Simulation summary

We ran HSE06 on the Y_In defect in bixbyite indium oxide in No. 206 (charge +1, spin 1/2, on the In site with 6 O at a mean 2.19 Å, about C2 symmetry, nucleus: In with 6 O at 2.16 to 2.24 Å, 2.24 Å from the atom with the most spin, mean of 2 alike) (remark: the isotropic part lacks core polarization) and found that its principal ¹¹⁵In hyperfine value (smallest in size) is -51.4 MHz, its principal ¹¹⁵In hyperfine value (middle in size) is -52.2 MHz and its principal ¹¹⁵In hyperfine value (largest in size) is -55.0 MHz.